Computed values

Calculations on Zr5TaRu8Ga2 [P2/m] with GGA-PBEsol yield a volume of 15.8 Å³ per atom. Calculations on a neutral Ti-on-Cr antisite in triclinic C$_{4}$CrMoTi$_{2}$ [P$\bar{1}$, No. 2] (32-atom cell) with HISS yield a density of states within about 0.4 eV of the Fermi level of 0.170 states/eV per atom, a spin polarisation near the Fermi level of -12.07 %, a net spin moment of the cell of 2.488 μB and a largest spin moment on one atom of 2.504 μB. With PBEsol+SOC, we obtain for the (100) surface plane of tetragonal CuOPU [P4/nmm, No. 129] (3.7 Å film) a work function of 3.98 eV. Calculations on a Sb atom occupying a Si lattice site (site 5 of 5) in tetragonal ordered RuGe$_{0.125}$Si$_{0.875}$ [P4/mmm, No. 123] (7.14% Sb) with MGGAC yield a density of states within about 0.4 eV of the Fermi level of 0.191 states/eV per atom. With SG4, we obtain for the (110) surface plane of monoclinic Ag$_{2}$In$_{3}$Sn$_{2}$ [C2/m, No. 12] (8.4 Å film) (remark: doubtful) a density of states within about 0.2 eV of the Fermi level of 0.383 states/eV per atom. With PBEsol+DMFT, we obtain for LaPd2O4 [I41/a] a largest lasting moment of a d shell in the paramagnet of 0.088 μB and a largest instantaneous moment of a d shell of 1.042 μB. With GFN1-xTB (tight binding), we obtain for monoclinic Pb$_{6}$STe$_{5}$ [C2/m, No. 12] a volume of 28.7 Å³ per atom. Calculations on Zr3TiMo4Ge4 [Pm] with GGA-PBEsol yield a volume of 16.7 Å³ per atom. With GGA-PBEsol, we obtain for Cu substituting for Ni in InNiSn [F-43m] (1 in 8) a substitution energy of 0.57 eV. Calculations on a neutral Sc vacancy (site 1 of 2) in Sc2HfTaC4 [P2/m] (32-atom cell, from the pure elements) with AM05 (remark: doubtful: it includes the strain energy of another functional's geometry) yield a defect formation energy of 8.33 eV. Calculations on the (010) surface plane of monoclinic Ga$_{2}$In$_{3}$P$_{4}$Sb [Cm, No. 8] (4.1 Å film) with HISS yield a calculated band gap of 2.58 eV. With r²SCAN, we obtain for KPbP [P63mc] a volume of 31.4 Å³ per atom. Calculations on the (110) surface of TiVMoCo [P4mm] (6.4 Å film) with HSE yield a density of states within about 0.2 eV of the Fermi level of 0.719 states/eV per atom. With r²SCAN, we obtain for a (10$\bar{1}$0) slab of Cd$_{2}$Sm (about 9 Å thick) a net moment of 2.23 μB per atom. With GGA-PBEsol, we obtain for triclinic Al$_{2}$Au$_{3}$GaTi$_{3}$Zn$_{3}$ [P$\bar{1}$, No. 2] an energy of formation of -0.41 eV per atom. With GGA-PBEsol, we obtain for Y3ZnGa2 [P-3m1] a density of states within about 0.4 eV of the Fermi level of 0.576 states/eV per atom.